DFT results

BaPt₂GeBi [P2₁/m, no. 11] | PET-OMAD-S (machine-learned potential) | ΔE_f: -0.68 eV/atom